Computed values

## hydroxylated α-cristobalite SiO$_{2}$(101) (4.9 OH/nm², single silanols), etch step (*O)3SiF + HF(g) + H2O(g) → (*O)2SiF2 + *OH + H2O(g) (HF breaking the Si-O back bond, with H2O as the proton's relay; biaxially strained by -4%), simulation cell of 1.50 nm²
rev-vdW-DF2//r2SCAN+rVV10 results
remark: r2SCAN+rVV10 missed its lab check on barriers
intrinsic activation barrier (referenced to the adsorbed reactants): 1.38 eV
E$_{TS}$ (relative to separated reactants): 0.16 eV
E$_{a}$,rev (from adsorbed products): 0.24 eV

## interstitial O near the interface of GeO2 on Ge(001), 1.2 Å into the Ge from interface 1, bonded to 2 Ge at charge 0, bonded to 2 Ge at charge -2, Fermi level at the VBM of Ge, against O2 molecules
HISS results
remark: one site in one model; the defect moves or rebonds away from this site; not converged with the cell's size; not checked against measurements
formation energy of the defect with charge q = 0: -2.28 eV
formation energy of the defect with charge q = -2: 0.14 eV

## substrate-free ZrO$_{2}$ film with a thickness of 5 cation layers, cut parallel to the (111) plane of the polar Pca21 crystal, polar along c, each face carrying 1 HCl per 46 Å² surface cell
r2SCAN+rVV10 results
remark: not checked against measurements; it may have no barrier to the lower form; only metastable
positive-polar-face mean bond length of Cl bound to 1 cation: 2.49 Å
Bader charge of Cl bound to 1 cation(s) on the +P face, averaged: -0.69 e

## BaZrO3 (Pm-3m), cubic perovskite structure, in tension along [111], other stresses relaxed
RPBE results
remark: not checked against measurements; in r2SCAN an instability sets in before the peak
engineering strain at the peak of the tensile stress–strain curve: 50 %

## 4H-SiC (P63mc), Be on Si's site next to Sc on Si's site, 4H polytype, charge -2, spin 1/2, on the hexagonal site of Si and the quasi-cubic site of Si, about Cs symmetry
PBEsol on HSE06 geometries results
spin population summed over all Be atoms: 0.01 electrons
spin population summed over all C atoms: 0.82 electrons
spin population summed over all Sc atoms: 0.10 electrons
spin population summed over all Si atoms: 0.06 electrons

## β-Si3N4(0001) with 6.0 Si-H and 6.0 NH per nm², O atom (bonded to Si of the surface; accepting an H bond from N) of reacted O3 (split into OH (with H from the slab, on Si), O (on Si) and O (on N)), adsorbate coverage of 0.67 per nm²
r2SCAN ΔSCF on r2SCAN+rVV10 geometries results
remark: not checked against measurements; other products may be lower; less sure, as electrons probably drifted into a level that the hole pulls down
O 1s BE shift relative to gas-phase O$_{3}$, O bonded to 2 O: -14.00 eV
screening contribution to the O 1s CLS vs. O bonded to 2 O in gas-phase O$_{3}$: -4.10 eV

## H_i in a supercell of a-Ta$_{2}$O$_{5}$ between TiN(001) electrode slabs with an added 5.2 O per nm², interface 1, 3.3 Å on the electrode side, density per area 8.6×10¹³ cm⁻²
LAK results
remark: one site in one model; not checked against measurements
defect formation energy at the electrode Fermi level, referenced to H$_{2}$ molecules: 2.38 eV

## anatase TiO$_{2}$ (I4$_{1}$/amd), nitrogen–aluminum defect pair (NO–AlTi), charge +1, spin 1/2, about Cs symmetry, nucleus: O with 1 Al at 1.89 Å and 2 Ti at 1.90 to 1.96 Å, 2.66 Å from the atom with the most spin, mean of 2 alike
HSE06 hybrid DFT results
oxygen-17 hyperfine interaction tensor eigenvalue closest to zero: -8.03 MHz
intermediate-magnitude principal value of the ¹⁷O hyperfine tensor: -8.17 MHz
largest-magnitude principal value of the ¹⁷O hyperfine tensor: -14.2 MHz
core spin-polarisation contribution to A$_{iso}$(¹⁷O): 1.28 MHz

## amorphous InGaZnO$_{4}$ surface model (OH coverage = 6.9 nm⁻²), band of the Ti-O stretch of O bonded to Ga and Ti (one mode per cell) at the reacting site after the step O-H* + TiCl4 → O-TiCl3* + HCl, in-plane cell area of 1.2 nm²
DFT (PBEsol) results
remark: not checked against measurements; one small patch, and a learned potential made the glass; the product may have lower forms; rough, from few k-points
per-cell infrared absorption intensity summed over x and y in the surface plane: 280 km/mol

## m-HfO$_{2}$(001)/a-SiO$_{2}$ heterostructure, Hf atom (bonded to 6 O at 2.05 to 2.25 Å; 2.2 Å from the defect's centre; 4.1 Å into the monoclinic HfO2 from the interface) at an O vacancy (charge +1; spin moment 1 μB; 5.9 Å into the monoclinic HfO2 from the interface) in a stack
PBEsol ΔSCF on HSE06 geometries results
remark: atoms' shifts narrowly missed their lab check; one small model of the interface; includes a move of the unpaired electrons, which photoemission may not show; the frozen core made Hf's shifts 21% too large in test molecules
final-state (screening) contribution to the Hf 4f binding energy shift relative to the same atom in the defect-free structure: -0.31 eV

## gaseous Co(CO)2(NO)(SMe2), name: dicarbonyl(dimethyl sulfide)(nitrosyl)cobalt
r2SCAN-D4//ωB97X-D3(BJ) results
remark: not checked against measurements; an electronic state is unsure
VDE of the anion (dissociated into weakly bound fragments): 2.43 eV

## bare θ-TaN(0001), ending in Ta, surface Ta atom (bonded to 3 N, and to 2 Cl of the adsorbate; level with the adsorbate-free surface's top heavy atom; one of 2 alike) beside reacted MoCl5 (split into Cl2Mo (on Ta) and 3 × Cl (on Ta)), adsorbate coverage of 1.12 per nm²
RPBE ΔSCF on r2SCAN+rVV10 geometries results
remark: its lab check passed, but had no case like this; the surface is metastable, as it has a lower form; other products may be lower
Ta 4f7/2 core-level shift with respect to the substrate line: -0.33 eV

## polar orthorhombic HfO$_{2}$ (Pca2$_{1}$), silicon–scandium defect pair (SiHf–ScHf), spin-1/2 center with charge 0 and roughly C1 symmetry
DD-PBE0 on HSE06 geometries results
remark: a lower, rearranged state exists; the electron may be partly the host's own
spin population summed over all Hf atoms: -0.01 electrons
spin population summed over all O atoms: 1.02 electrons
spin population summed over all Sc atoms: 0.00 electrons
spin population summed over all Si atoms: -0.01 electrons

## h-BN (P6$_{3}$/mmc), oxygen–aluminum defect pair (ON–AlB), at the measured lattice, charge 0, spin 1/2, about Cs symmetry, nucleus: N with 2 B at 1.40 to 1.42 Å and 1 Al at 1.78 Å, 3.66 Å from the atom with the most spin, mean of 2 alike
DD-PBE0 on HSE06 geometries results
¹⁴N isotropic hyperfine coupling constant: 2.68 MHz
¹⁴N anisotropic hyperfine constant b (A∥ = a + 2b): 0.46 MHz
quadrupolar coupling constant C$_{Q}$ for nitrogen-14: -1.83 MHz
net unpaired spin inside the atomic Voronoi polyhedron: 0.007 electrons

## aqueous oxidation of the Si-Si bond of SiH(OSiH3)(SiH3)-SiH3 (a cluster model of silicon's native oxide) by H2SO5, nonconcerted oxidation, 3 additional explicit H₂O, 1 M preformed etchant complex
B3LYP-D4/C-PCM results
remark: this method missed its lab check
free energy rise between the two structures that determine the ωB97M-V barrier (25 °C): 97.6 kJ/mol

## the gas-phase protolysis Pt(MeCp)(CH3)(OH)2 + H2O → Pt(MeCp)(OH)3 + CH4
r2SCAN-D4//ωB97X-D3(BJ) results
remark: the same calculation in ωB97M-V missed its lab check on transition metals' reaction enthalpies
enthalpy change from reactants to products at 298 K: 12.1 kJ/mol

## hexagonal CdSe (P6$_{3}$mc), Cu on Cd's site at the I2 stacking fault on (0001), net charge -1, measured from its energy in the bulk on whichever side of the polar fault is lower in energy
HSE06 on r2SCAN geometries (VASP) results
remark: not checked against measurements; uncertain by about 0.01 eV from the potential step across the fault
segregation energy in a cubic-stacked layer 0.4 Å from the fault centre towards the cation face: 0.007 eV
relative defect energy ΔE at a cubic (k) site 3.1 Å from the fault mid-plane towards the anion-polar face: 0.040 eV
relative energy of the site with local hexagonal stacking 4.0 Å from the fault midplane on the cation-face side: 0.003 eV

## indium gallium oxide (amorphous, 1 In per 2 Ga), O atom (neighbours Ga at 1.87 Å (which has 4 O), Ga at 1.89 Å (4 O), Ga at 1.93 Å (4 O); 1.67 Å from the defect) at an O vacancy (charge +2; the missing O was bonded to 1 In and 2 Ga; nearest metals Ga at 2.0 Å, Ga at 2.1 Å, In at 2.2 Å, Ga at 3.3 Å and Ga at 3.5 Å)
LAK on r2SCAN geometries results
remark: such values missed their lab check; a learned potential made the glass
¹⁷O C_Q: 5.60 MHz
asymmetry parameter of the nuclear quadrupole interaction: 0.37

## otherwise clean InN(10-10), reaction CH3* + H* → CH4(g) (recombinative desorption) at two top atoms that face each other across a trough (In-CH3 and N-H), 1.61 nm² cell
rev-vdW-DF2//r2SCAN+rVV10 results
remark: r2SCAN+rVV10 missed its lab check on barriers
E$_{act}$: 1.58 eV
E$_{a}$,rev (from adsorbed products): 0.69 eV

## one F atom replacing one O atom in amorphous In-Ga-Zn oxide (In:Ga:Zn atomic ratio 2:3:1), on a fourfold-coordinated O site with Ga (1.86, 2.06 Å) and In (2.20, 2.23 Å) neighbors in the defect-free host
DD-PBE0 results
remark: a learned potential made the glass; not checked against measurements; one site in one model; one of its charges may have a lower form; includes a lasting rearrangement of the glass
(1−/1+) defect level below the bottom of the conduction band: -0.02 eV

## Si(100)-(2×1), with one F on each dimer atom, surface F atom (bonded to Si, and to Zr of the adsorbate; 0.3 Å above the adsorbate-free surface's top heavy atom) beside intact adsorbed ZrCp(NMe2)3, coverage 0.85 per nm²
r2SCAN+rVV10 results
remark: at best metastable, as a reacted form is lower
fluorine–silicon bond length: 1.90 Å
distance from surface F to the bonded Zr atom of the adsorbate: 2.29 Å

## (111) face of silicon capped with hydrogen atoms, neutral Te atom on Si's site, A = 1.15 nm² per surface cell
r2SCAN+rVV10 results
remark: includes a rearrangement of the surface
average tellurium–host bond length (tellurium in the second atomic layer): 2.63 Å
bond length averaged over all bonds from a third-atomic-layer Te atom to the host lattice: 2.61 Å

## NiSi2 (Fm-3m), Zn migration by the vacancy mechanism, on Si's site, paired with a vacancy of Si
r2SCAN meta-GGA results
remark: not checked against measurements
solute–vacancy binding energy (positive = attractive): -0.13 eV

## Mn diffusion along the coincidence interface of Cu(111) with bcc Ta(110), 14:10 lattice match, 10.2° rotation, strains of 3.1% and -2.7% in Ta
RPBE results
remark: the same calculation in r2SCAN missed its lab check; an idealized interface; may depend on the cell's width
E$_{m}$ of the substitutional Mn–Cu vacancy pair along [-101]: 0.95 eV
E$_{m}$ of the substitutional Mn–Cu vacancy pair along [1-21]: 0.95 eV